We ran PBEsol on SrCr2Sb2 [P-3m1] and found that its DOS near E_F (about ±0.2 eV) is 0.385 states/eV per atom, its spin polarization P close to the Fermi level is 60.01 %, its G_Hill is 21.26 GPa, its VRH-averaged elastic modulus E is 55.85 GPa, its C11 is 80.44 GPa and its C12 is 39.44 GPa. When Fe2CrCSn [P4/mmm] (+3% uniaxial strain along [001], other dimensions held) is calculated with PBEsol, the DOS near E_F (about ±0.2 eV) is 0.933 states/eV per atom, the spin polarization P close to the Fermi level is -10.75 %, the highest spin moment of any atom is 1.102 μ_B, the strain energy is 14.02 meV atom⁻¹ and the stress along the uniaxial loading direction (positive for tension) is 12.36 GPa. When orthorhombic CuHf₂Ni [Amm2, #38] (fixed Hf₂PtNi cell) is calculated with HSE06, the DOS near E_F (about ±0.2 eV) is 0.688 states/eV per atom and the average v_F is 2.896 10⁵ m/s. We ran r²SCAN on cubic P₃Sc₄Se [Pm3̄m, #221] and found that its DOS near E_F (about ±0.2 eV) is 0.202 states/eV per atom, its G_Hill is 70.15 GPa, its VRH-averaged elastic modulus E is 171.1 GPa, its C11 is 227.1 GPa, its C12 is 38.69 GPa and its C44 is 57.50 GPa. We ran AM05 on tetragonal GaMn₂Si [P4/mmm, #123] and found that its DOS near E_F (about ±0.2 eV) is 0.672 states/eV per atom, its average v_F is 3.568 10⁵ m/s, its spin polarization P close to the Fermi level is -48.87 % and its highest spin moment of any atom is 1.920 μ_B. We ran optB88-vdW on tetragonal titanium diantimonide [I4/mmm, #139] and found that its DOS near E_F (about ±0.2 eV) is 0.694 states/eV per atom, its average v_F is 4.880 10⁵ m/s, its Drude ħω_p (rms average over x, y and z) is 5.168 eV, its unscreened plasma energy in the basal plane is 5.264 eV, its Drude ħω_p (c-axis component) is 4.970 eV and its mean ρ_0 × λ over crystal directions is 11.52 10⁻¹⁶ Ω m². When orthorhombic AgCuLa₂ [Amm2, #38] is calculated with HSE06, the DOS near E_F (about ±0.2 eV) is 0.701 states/eV per atom and the average v_F is 2.793 10⁵ m/s. When Tl2At3 [I41/amd] is calculated with LDA (remark: doubtful: the k-mesh, or the interpolation on it, may be too coarse), the DOS near E_F (about ±0.2 eV) is 0.136 states/eV per atom.